{"compound": "ZrHfO₄", "space_group": "Pc", "system": "strontium atom occupying a hafnium lattice site complexed with hydrogen in an interstitial position, polar orthorhombic phase, Hf and Zr in alternate (001) planes, charge -1, C1 symmetry", "method": "r2SCAN meta-GGA", "d(H–O) at the defect [Å]": 0.970, "H...O separation between the hydrogen of the defect and the closest acceptor it points towards [Å]": 1.953, "total magnetic moment (spin contribution) [μB]": 0}
{"compound": "HfSiO₄", "space_group": "I4₁/amd", "system": "hydrogen in an interstitial position, charge +1, C1 symmetry", "method": "PBEsol at r²SCAN's lattice", "d(H–O) at the defect [Å]": 1.026, "H...O separation between the hydrogen of the defect and the closest acceptor it points towards [Å]": 1.754}
{"compound": "monoclinic Ga₂O₃", "system": "calcium atom occupying a gallium lattice site complexed with hydrogen in an interstitial position, charge 0, at a 6-fold site of Ga, C1 symmetry", "method": "PBEsol at r²SCAN's lattice", "H–O bond length at the defect (80-site supercell, single k-point) [Å]": 1.036, "hydrogen–oxygen contact distance to the closest acceptor in front of the defect's H (supercell of 80 sites, single-k-point sampling) [Å]": 1.539}
{"compound": "m-HfO₂", "system": "vacant hafnium site complexed with hydrogen in an interstitial position, charge -3, C1 symmetry", "method": "HSE06 at r²SCAN's lattice", "d(H–O) at the defect [Å]": 0.980, "H...O separation between the hydrogen of the defect and the closest acceptor it points towards [Å]": 1.849}
{"compound": "quartz (SiO₂)", "space_group": "P3₂21", "system": "gallium atom occupying a silicon lattice site complexed with hydrogen in an interstitial position, charge 0, C1 symmetry", "method": "RPBE at r²SCAN's lattice", "d(H–O) at the defect [Å]": 0.984, "H...O separation between the hydrogen of the defect and the closest acceptor it points towards [Å]": 2.152}
{"compound": "monoclinic ZrO2", "space_group": "P21/c", "system": "Si on Zr's site next to interstitial H, charge +1, C1 symmetry", "method": "r2SCAN meta-GGA", "d(H–O) at the defect [Å]": 0.986, "H...O separation between the hydrogen of the defect and the closest acceptor it points towards [Å]": 1.715, "average distance between the defect Si atom and 4 neighboring O atoms [Å]": 1.651, "total magnetic moment (spin contribution) [μB]": 0}
{"compound": "corundum (Al₂O₃)", "system": "gallium atom occupying an aluminum lattice site complexed with hydrogen in an interstitial position, charge +1, C1 symmetry", "method": "HSE06 at r²SCAN's lattice", "d(H–O) at the defect [Å]": 0.989, "H...O separation between the hydrogen of the defect and the closest acceptor it points towards [Å]": 1.724}